Sn4RuMn in I4/mcm, #140 was studied in r²SCAN, where its absolute value of the nuclear quadrupole coupling constant of ruthenium equals 7.24 MHz, its Ru NQR frequency ν_NQR (highest line) equals 2.17 MHz, its electric field gradient (EFG) V_zz at tin nuclei equals -9.51 ×10²¹ V/m² and its asymmetry parameter of the electric field gradient at Sn equals 0.71.
Within r2SCAN+U, CrCoLi2O4 in P2/m, #10 is found to have an absolute value of the nuclear quadrupole coupling constant of chromium of 3.74 MHz and a Cr NQR frequency ν_NQR (highest line) of 2.07 MHz.
Within r²SCAN, hexagonal Mn3Ge is found to have an absolute value of the nuclear quadrupole coupling constant of germanium of 4.93 MHz and a Ge NQR frequency ν_NQR (highest line) of 0.752 MHz.
Within r²SCAN, SrCaSnN in Cmcm is found to have an absolute value of the nuclear quadrupole coupling constant of nitrogen of 0.466 MHz and a N NQR frequency ν_NQR (highest line) of 0.380 MHz.
GaSi2HS in R3m, #160 was studied in r2SCAN+rVV10, where its absolute value of the nuclear quadrupole coupling constant of hydrogen equals 0.095 MHz, its H NQR frequency ν_NQR (highest line) equals 0.072 MHz, its electric field gradient (EFG) V_zz at sulfur nuclei equals -9.12 ×10²¹ V/m², its asymmetry parameter of the electric field gradient at S equals 0.00, its absolute value of the nuclear quadrupole coupling constant of sulfur equals 15.3 MHz and its S NQR frequency ν_NQR (highest line) equals 7.65 MHz.
Within r²SCAN, SnZnSr in P63/mmc, #194 is found to have an absolute value of the nuclear quadrupole coupling constant of zinc of 29.4 MHz, a Zn NQR frequency ν_NQR (highest line) of 8.81 MHz, an electric field gradient (EFG) V_zz at tin nuclei of -4.53 ×10²¹ V/m² and an asymmetry parameter of the electric field gradient at Sn of 0.00.
Within r²SCAN, Ni4TiZrHfAs4 in Pm, #6 is found to have an absolute value of the nuclear quadrupole coupling constant of zirconium of 14.1 MHz, a Zr NQR frequency ν_NQR (highest line) of 4.16 MHz, an electric field gradient (EFG) V_zz at titanium nuclei of -3.52 ×10²¹ V/m², an asymmetry parameter of the electric field gradient at Ti of 0.93, an absolute value of the nuclear quadrupole coupling constant of titanium of 21.0 MHz and a Ti NQR frequency ν_NQR (highest line) of 4.08 MHz.
ZnAgY in P63/mmc, #194 was studied in r²SCAN, where its absolute value of the nuclear quadrupole coupling constant of zinc equals 27.4 MHz and its Zn NQR frequency ν_NQR (highest line) equals 8.22 MHz.
Within r²SCAN, SnIn2Mg in P4/mmm, #123 is found to have an absolute value of the nuclear quadrupole coupling constant of indium of 43.8 MHz, an In NQR frequency ν_NQR (highest line) of 7.28 MHz, an electric field gradient (EFG) V_zz at tin nuclei of 11.7 ×10²¹ V/m² and an asymmetry parameter of the electric field gradient at Sn of 0.00.
Within r²SCAN, GaAu8Cu2 in C2/m, #12 is found to have an absolute value of the nuclear quadrupole coupling constant of gallium of 20.4 MHz and a Ga NQR frequency ν_NQR (highest line) of 10.4 MHz.
Within r2SCAN+U, SnMnMgLaO6 in Pc, #7 is found to have an absolute value of the nuclear quadrupole coupling constant of lanthanum of 72.4 MHz, a La NQR frequency ν_NQR (highest line) of 14.0 MHz, an electric field gradient (EFG) V_zz at manganese nuclei of 0.97 ×10²¹ V/m², an asymmetry parameter of the electric field gradient at Mn of 0.96, an absolute value of the nuclear quadrupole coupling constant of manganese of 7.73 MHz and a Mn NQR frequency ν_NQR (highest line) of 2.06 MHz.
Within r²SCAN, Cu2Ge in I4/mmm is found to have an absolute value of the nuclear quadrupole coupling constant of germanium of 46.8 MHz and a Ge NQR frequency ν_NQR (highest line) of 7.81 MHz.
PrVGe3 in P63/mmc was studied in r²SCAN, where its absolute value of the nuclear quadrupole coupling constant of germanium equals 13.0 MHz and its Ge NQR frequency ν_NQR (highest line) equals 2.12 MHz.
Within r²SCAN, ZnInGa2 in P4/mmm is found to have an absolute value of the nuclear quadrupole coupling constant of indium of 103 MHz, an In NQR frequency ν_NQR (highest line) of 17.2 MHz, an electric field gradient (EFG) V_zz at gallium nuclei of 0.06 ×10²¹ V/m², an asymmetry parameter of the electric field gradient at Ga of 0.00, an absolute value of the nuclear quadrupole coupling constant of gallium of 0.244 MHz and a Ga NQR frequency ν_NQR (highest line) of 0.122 MHz.
Within r²SCAN, ThCu2Ge2 in I4/mmm is found to have an absolute value of the nuclear quadrupole coupling constant of copper of 7.43 MHz, a Cu NQR frequency ν_NQR (highest line) of 3.72 MHz, an electric field gradient (EFG) V_zz at germanium nuclei of 9.77 ×10²¹ V/m², an asymmetry parameter of the electric field gradient at Ge of 0.00, an absolute value of the nuclear quadrupole coupling constant of germanium of 46.3 MHz and a Ge NQR frequency ν_NQR (highest line) of 7.72 MHz.
Rb2CsSb2Br9 in P-3m1, #164 was studied in r2SCAN+rVV10, where its absolute value of the nuclear quadrupole coupling constant of rubidium equals 0.223 MHz, its Rb NQR frequency ν_NQR (highest line) equals 0.111 MHz, its electric field gradient (EFG) V_zz at antimony nuclei equals -3.99 ×10²¹ V/m², its asymmetry parameter of the electric field gradient at Sb equals 0.00, its absolute value of the nuclear quadrupole coupling constant of antimony equals 52.3 MHz and its Sb NQR frequency ν_NQR (highest line) equals 15.7 MHz.
Within r²SCAN, Li6BeZrF12 in I41/amd is found to have an absolute value of the nuclear quadrupole coupling constant of zirconium of 7.47 MHz and a Zr NQR frequency ν_NQR (highest line) of 2.24 MHz.
Zr2MgK2S6 in C2/m, #12 was studied in r2SCAN+rVV10, where its absolute value of the nuclear quadrupole coupling constant of magnesium equals 0.570 MHz, its Mg NQR frequency ν_NQR (highest line) equals 0.168 MHz, its electric field gradient (EFG) V_zz at zirconium nuclei equals 0.195 ×10²¹ V/m², its asymmetry parameter of the electric field gradient at Zr equals 0.77, its absolute value of the nuclear quadrupole coupling constant of zirconium equals 0.830 MHz and its Zr NQR frequency ν_NQR (highest line) equals 0.228 MHz.
Within r²SCAN, CuCoSb2 in P-3m1, #164 is found to have an absolute value of the nuclear quadrupole coupling constant of copper of 26.0 MHz, a Cu NQR frequency ν_NQR (highest line) of 13.0 MHz, an electric field gradient (EFG) V_zz at antimony nuclei of 10.9 ×10²¹ V/m², an asymmetry parameter of the electric field gradient at Sb of 0.00, an absolute value of the nuclear quadrupole coupling constant of antimony of 143 MHz and a Sb NQR frequency ν_NQR (highest line) of 42.9 MHz.
Al2MoO6 in P42/mnm was studied in r²SCAN, where its absolute value of the nuclear quadrupole coupling constant of molybdenum equals 2.12 MHz and its Mo NQR frequency ν_NQR (highest line) equals 0.569 MHz.
Pt4La2GeAs3 in P-4m2, #115 was studied in r²SCAN, where its absolute value of the nuclear quadrupole coupling constant of germanium equals 36.5 MHz and its Ge NQR frequency ν_NQR (highest line) equals 6.08 MHz.
NbZnSr2O6 in C2/m, #12 was studied in r²SCAN, where its absolute value of the nuclear quadrupole coupling constant of zinc equals 0.767 MHz, its Zn NQR frequency ν_NQR (highest line) equals 0.229 MHz, its electric field gradient (EFG) V_zz at niobium nuclei equals 0.82 ×10²¹ V/m², its asymmetry parameter of the electric field gradient at Nb equals 0.52, its absolute value of the nuclear quadrupole coupling constant of niobium equals 6.32 MHz and its Nb NQR frequency ν_NQR (highest line) equals 1.03 MHz.
Within r²SCAN, Fe5Zn2B2 in Cmce is found to have an absolute value of the nuclear quadrupole coupling constant of boron of 0.071 MHz and a B NQR frequency ν_NQR (highest line) of 0.036 MHz.
In2CuGeO6 in P1, #1 was studied in r2SCAN+U, where its absolute value of the nuclear quadrupole coupling constant of germanium equals 25.5 MHz and its Ge NQR frequency ν_NQR (highest line) equals 4.23 MHz.
BiTl2CsBr6 in R3, #146 was studied in r2SCAN+rVV10, where its absolute value of the nuclear quadrupole coupling constant of bismuth equals 11.1 MHz and its Bi NQR frequency ν_NQR (highest line) equals 1.84 MHz.
Rb2HfO4H2 in C2/m, #12 was studied in r²SCAN, where its absolute value of the nuclear quadrupole coupling constant of hafnium equals 2013 MHz, its Hf NQR frequency ν_NQR (highest line) equals 411 MHz, its electric field gradient (EFG) V_zz at hydrogen nuclei equals 4.31 ×10²¹ V/m², its asymmetry parameter of the electric field gradient at H equals 0.06, its absolute value of the nuclear quadrupole coupling constant of hydrogen equals 0.298 MHz and its H NQR frequency ν_NQR (highest line) equals 0.228 MHz.
Within r2SCAN+U, SrMnO4B in Pnma, #62 is found to have an absolute value of the nuclear quadrupole coupling constant of manganese of 34.3 MHz, a Mn NQR frequency ν_NQR (highest line) of 9.55 MHz, an electric field gradient (EFG) V_zz at boron nuclei of 2.66 ×10²¹ V/m², an asymmetry parameter of the electric field gradient at B of 0.11, an absolute value of the nuclear quadrupole coupling constant of boron of 2.61 MHz and a B NQR frequency ν_NQR (highest line) of 1.31 MHz.
HgLi3Na3Cl8 in R-3m, #166 was studied in r²SCAN, where its absolute value of the nuclear quadrupole coupling constant of lithium equals 0.014 MHz and its Li NQR frequency ν_NQR (highest line) equals 0.007 MHz.
NiBaF5 in P212121, #19 was studied in r2SCAN+U, where its absolute value of the nuclear quadrupole coupling constant of nickel equals 38.5 MHz and its Ni NQR frequency ν_NQR (highest line) equals 19.3 MHz.
Ta2VF12 in P-1 was studied in r2SCAN+U+rVV10, where its absolute value of the nuclear quadrupole coupling constant of vanadium equals 0.661 MHz and its V NQR frequency ν_NQR (highest line) equals 0.135 MHz.
Within r²SCAN, Ti2Pd2Pt in Cmcm is found to have an absolute value of the nuclear quadrupole coupling constant of palladium of 96.8 MHz and a Pd NQR frequency ν_NQR (highest line) of 29.0 MHz.
Within r²SCAN, Sc3Hf3FeBi2 in P-62m is found to have an absolute value of the nuclear quadrupole coupling constant of hafnium of 589 MHz, a Hf NQR frequency ν_NQR (highest line) of 126 MHz, an electric field gradient (EFG) V_zz at iron nuclei of -5.21 ×10²¹ V/m², an asymmetry parameter of the electric field gradient at Fe of 0.00, an electric field gradient (EFG) V_zz at bismuth nuclei of 1.05 ×10²¹ V/m² and an asymmetry parameter of the electric field gradient at Bi of 0.00.